rev-vdW-DF2 run on rhombohedral-stacked WSe2 bilayer in the AbA BcB configuration, sites lettered from the bottom, anions in capitals (remark: not checked against measurements; sensitive to the choice of valence shells) finished: interlayer gap Δz between the interfacial atomic planes = 3.184 Å
r2SCAN+rVV10 run on 2L α-In2Se3 (AcBbA/BcCaB, tetrahedral sides inward), at -4% biaxial strain, sites lettered from the bottom, anions in capitals (remark: not checked against measurements; a layer's own planes slip at some shifts, so it may keep its form only by symmetry) finished: interlayer gap Δz between the interfacial atomic planes = 3.191 Å, electrostatic potential step Δφ across the slab (vacuum above minus below) = -8.3 mV, interlayer shear mode of rigid layers = 10.7 1/cm, rigid-layer breathing mode frequency = 20.9 1/cm, V_top − V_bottom (mean electrostatic potential at each layer's atoms) = -8.8 mV, electron transfer from the bottom layer to the top layer = 0.37 ×10¹² cm⁻²
DFT (LDA) run on polar Ab Bc configuration of parallel bilayer BN, sites lettered from the bottom, anions in capitals (remark: not checked against measurements) finished: interlayer gap Δz between the interfacial atomic planes = 3.223 Å, electrostatic potential step Δφ across the slab (vacuum above minus below) = 151.3 mV, interlayer shear mode of rigid layers = 37.3 1/cm, rigid-layer breathing mode frequency = 82.0 1/cm, V_top − V_bottom (mean electrostatic potential at each layer's atoms) = 147.1 mV
rev-vdW-DF2 run on bilayer of α-In2Se3-type Ga2S3 (fourfold side down) in AbBcA BaAcB stacking, sites lettered from the bottom, anions in capitals (remark: not checked against measurements; sensitive to the choice of valence shells) finished: interlayer gap Δz between the interfacial atomic planes = 3.096 Å
r2SCAN+rVV10 run on a parallel bilayer of WS2 in AbA BcB stacking, at -1% biaxial strain, sites lettered from the bottom, anions in capitals (remark: not checked against measurements) finished: interlayer gap Δz between the interfacial atomic planes = 3.150 Å, electrostatic potential step Δφ across the slab (vacuum above minus below) = -50.0 mV, interlayer shear mode of rigid layers = 16.3 1/cm, rigid-layer breathing mode frequency = 28.7 1/cm, energy separation of the two uppermost valence bands at the K point = 56 meV, V_top − V_bottom (mean electrostatic potential at each layer's atoms) = -49.1 mV
DFT (LDA) run on a parallel bilayer of MoSe2 in AbA BcB stacking, at +1% biaxial strain, sites lettered from the bottom, anions in capitals (remark: not checked against measurements) finished: interlayer gap Δz between the interfacial atomic planes = 3.013 Å, electrostatic potential step Δφ across the slab (vacuum above minus below) = -74.9 mV, interlayer shear mode of rigid layers = 20.5 1/cm, rigid-layer breathing mode frequency = 30.9 1/cm, energy separation of the two uppermost valence bands at the K point = 83 meV, V_top − V_bottom (mean electrostatic potential at each layer's atoms) = -71.1 mV
r2SCAN+rVV10 run on a parallel bilayer of H-MoTe2 in AbA BcB stacking, under a vertical pressure of 8 GPa, sites lettered from the bottom, anions in capitals (remark: not checked against measurements) finished: interlayer gap Δz between the interfacial atomic planes = 2.917 Å, electrostatic potential step Δφ across the slab (vacuum above minus below) = -134.0 mV, interlayer shear mode of rigid layers = 29.9 1/cm, rigid-layer breathing mode frequency = 48.6 1/cm, energy separation of the two uppermost valence bands at the K point = 172 meV, V_top − V_bottom (mean electrostatic potential at each layer's atoms) = -127.6 mV
r2SCAN+rVV10 run on 0°-aligned PtS2 bilayer with AbC-BcA stacking order, sites lettered from the bottom, anions in capitals finished: interlayer gap Δz between the interfacial atomic planes = 3.066 Å, interlayer shear mode of rigid layers = 14.8 1/cm, rigid-layer breathing mode frequency = 29.8 1/cm
rev-vdW-DF2 run on a parallel bilayer of SnS2 on ZrS2 in AbC AbC stacking, sites lettered from the bottom, anions in capitals, strained to a common lattice (remark: not checked against measurements; sensitive to the choice of valence shells) finished: interlayer gap Δz between the interfacial atomic planes = 2.910 Å
DFT (LDA) run on bilayer PtSe2 at 0° twist with the stacking sequence AbC AbC, sites lettered from the bottom, anions in capitals (remark: not checked against measurements; rough, as the gap is nearly or fully closed) finished: interlayer gap Δz between the interfacial atomic planes = 2.332 Å, interlayer shear mode of rigid layers = 33.4 1/cm, rigid-layer breathing mode frequency = 35.5 1/cm
DFT (LDA) run on MoSSe/WSe2 van der Waals bilayer (AbA BcB, upper layer ordered Se-Mo-S from the interface), sites lettered from the bottom, anions in capitals, strained to a common lattice (remark: not checked against measurements) finished: interlayer gap Δz between the interfacial atomic planes = 3.087 Å, electrostatic potential step Δφ across the slab (vacuum above minus below) = -814.2 mV, interlayer shear mode of rigid layers = 19.0 1/cm, rigid-layer breathing mode frequency = 29.1 1/cm
r2SCAN+rVV10 run on a parallel bilayer of PtS2 on GaS in AbbA BcA stacking, sites lettered from the bottom, anions in capitals, strained to a common lattice (remark: not checked against measurements) finished: interlayer gap Δz between the interfacial atomic planes = 3.060 Å, electrostatic potential step Δφ across the slab (vacuum above minus below) = -195.7 mV, interlayer shear mode of rigid layers = 17.7 1/cm, rigid-layer breathing mode frequency = 28.9 1/cm, electron transfer from the bottom layer to the top layer = 5.87 ×10¹² cm⁻²
rev-vdW-DF2 run on bilayer of WSSe (S-W-Se from the bottom) in AbA BaB stacking, sites lettered from the bottom, anions in capitals (remark: not checked against measurements; sensitive to the choice of valence shells) finished: interlayer gap Δz between the interfacial atomic planes = 3.115 Å
rev-vdW-DF2 run on a parallel bilayer of HfSe2 in AbC AbC stacking, sites lettered from the bottom, anions in capitals (remark: not checked against measurements; sensitive to the choice of valence shells) finished: interlayer gap Δz between the interfacial atomic planes = 3.019 Å
DFT (LDA) run on parallel-aligned InSe homobilayer with AbbA-BccB stacking order, at -4% biaxial strain, sites lettered from the bottom, anions in capitals (remark: not checked against measurements) finished: interlayer gap Δz between the interfacial atomic planes = 2.954 Å, electrostatic potential step Δφ across the slab (vacuum above minus below) = -21.4 mV, interlayer shear mode of rigid layers = 12.6 1/cm, rigid-layer breathing mode frequency = 23.5 1/cm, V_top − V_bottom (mean electrostatic potential at each layer's atoms) = -21.2 mV
optB86b-vdW run on antiparallel bilayer of WSi2N4 in AbBcBbA BaAcAaB stacking, sites lettered from the bottom, anions in capitals (remark: not checked against measurements; sensitive to the choice of valence shells) finished: interlayer gap Δz between the interfacial atomic planes = 2.885 Å